First-principles data

Task: estimate the dielectric-dependent range-separated hybrid r2SCAN result for 1T-SnS2 (monolayer, free-standing), defect: O adatom (remark: the same atoms are lower as another defect; such values missed their lab check).
Answer: E(2+/0) - E_VBM 0.87 eV, E_CBM - E(2+/0) 2.72 eV and ε(+2/0) − E_vac -7.16 eV

Task: estimate the DD-RSH-CAM result for carbon at an interstitial site (C_i) in CuAu-ordered Ga0.5Al0.5As (P-4m2) (an ordered alloy) (remark: a lower state may be missing; this method missed its lab check).
Answer: E(+/0) - E_VBM 0.49 eV and E_CBM - E(+/0) 1.55 eV

Q: What does r2SCAN with HSE06 band edges give for interstitial Ni in GaAl7N8 (Cm) (an ordered alloy) (remark: a lower state may be missing; less sure for a partly filled d or f shell; the host's gap may be too narrow)?
A: The E(2+/+) - E_VBM is 1.86 eV, the E_CBM - E(2+/+) is 3.37 eV, the E(+/0) - E_VBM is 2.56 eV and the E_CBM - E(+/0) is 2.67 eV.

Task: estimate the HSE06 hybrid DFT result for Gd on Si's site in Si2CN4 (Aea2) (remark: the carriers may be the host's own; a charge may not be stable; the host's gap may be too narrow; not checked against measurements; 4f levels left out).
Answer: E(3+/0) - E_VBM 0.36 eV and E_CBM - E(3+/0) 5.45 eV

Task: estimate the HSE06 hybrid DFT result for oxygen replacing carbon (O_C) in 4H-SiC (on the quasi-cubic site of C, net spin 1 μB at charge +1 and 0 μB at charge 0, in a metastable form at charge +1).
Answer: E(+/0) - E_VBM 2.30 eV and E_CBM - E(+/0) 0.84 eV

Q: What does HSE06 hybrid DFT give for titanium at an interstitial site (Ti_i) in zinc-blende AlP (F-43m) (remark: a lower state may be missing; less sure for a partly filled d or f shell; this method missed its lab check)?
A: The E(2+/+) - E_VBM is 0.90 eV and the E_CBM - E(2+/+) is 1.38 eV.

Task: estimate the r2SCAN+rVV10 with spin–orbit coupling result for substitutional P on the Se site in freestanding 2H-MoSe2 monolayer (remark: such values missed their lab check).
Answer: E(+/0) - E_VBM -0.50 eV, E_CBM - E(+/0) 1.96 eV, ε(+1/0) − E_vac -5.98 eV, E(0/-) - E_VBM 0.47 eV, E_CBM - E(0/-) 0.99 eV and ε(0/-1) − E_vac -5.01 eV

Task: estimate the r2SCAN+rVV10 with spin–orbit coupling result for SH substituting for Se in freestanding single-layer InSe (remark: such values missed their lab check).
Answer: E(+/-) - E_VBM 1.38 eV, E_CBM - E(+/-) 0.67 eV and ε(+1/-1) − E_vac -4.86 eV

Q: What does DD-RSH-CAM give for platinum at an interstitial site (Pt_i) in rutile (TiO2) (remark: a lower state may be missing; spin-orbit coupling matters here, and is left out; less sure for a partly filled d or f shell; this method missed its lab check)?
A: The E(4+/2+) - E_VBM is 2.78 eV and the E_CBM - E(4+/2+) is 1.30 eV.

Task: estimate the HSE06 hybrid DFT result for phosphorus at an interstitial site (P_i) in baddeleyite-type HfO2 (remark: a lower state may be missing; the host's gap may be too narrow; this method missed its lab check).
Answer: E(3+/+) - E_VBM 3.60 eV, E_CBM - E(3+/+) 2.08 eV, E(+/-) - E_VBM 4.17 eV, E_CBM - E(+/-) 1.51 eV, E(-/3-) - E_VBM 4.48 eV and E_CBM - E(-/3-) 1.21 eV

Task: estimate the HSE06 hybrid DFT result for N substituting for S beside an empty S site in the other S sublayer of an unsupported 2H-WS2 monolayer (remark: such values missed their lab check).
Answer: E(+/0) - E_VBM 0.80 eV, E_CBM - E(+/0) 1.56 eV, ε(+1/0) − E_vac -5.31 eV, E(0/-) - E_VBM 1.70 eV, E_CBM - E(0/-) 0.66 eV and ε(0/-1) − E_vac -4.41 eV

In experiments on Ga2O3 (β, C2/m), the defect level below the conduction band is 0.8 eV (for Fe, deep acceptor, mainly on octahedral Ga(II) site).
Task: estimate the HISS result for Fe on Ga's site in beta-Ga2O3 (C2/m) (on the Ga site with 6 O neighbours at a mean 2.00 Å, net spin 5 μB at charge 0 and 4 μB at charge -1) (remark: this level is far from its measurements; this method missed its lab check).
Answer: E(0/-) - E_VBM 4.07 eV and E_CBM - E(0/-) 1.32 eV

Q: What does rev-vdW-DF2 give for substitutional Al on the N site (Al_N) in freestanding monolayer h-BN (remark: the same atoms are lower as another defect; such values missed their lab check)?
A: The E(+/0) - E_VBM is 0.72 eV, the ε(+1/0) − E_vac is -5.25 eV, the E(0/-) - E_VBM is 3.67 eV and the ε(0/-1) − E_vac is -2.30 eV.

Q: What does DD-r2SCAN give for germanium at an interstitial site (Ge_i) in c-Si (net spin 0 μB at charge +2 and 1 μB at charge +1) (remark: one charge is never the lowest (negative U))?
A: The E(2+/+) - E_VBM is 0.75 eV and the E_CBM - E(2+/+) is 0.40 eV.

Task: estimate the rev-vdW-DF2 result for isolated iodine adatom on an unsupported 2H-MoS2 monolayer (remark: such values missed their lab check).
Answer: E(+/0) - E_VBM 0.09 eV, E_CBM - E(+/0) 1.64 eV, ε(+1/0) − E_vac -6.07 eV, E(0/-) - E_VBM 1.26 eV, E_CBM - E(0/-) 0.46 eV and ε(0/-1) − E_vac -4.90 eV

Task: estimate the r2SCAN with HSE06 band edges + a hydrogenic model with r2SCAN's band mass result for B on Si's site in GeSi3 (P-4m2) (an ordered alloy, on the 1c site with 4 Si neighbours at a mean 2.36 Å) (remark: this method missed its lab check).
Answer: E(0/-) - E_VBM 0.03 eV and E_CBM - E(0/-) 0.90 eV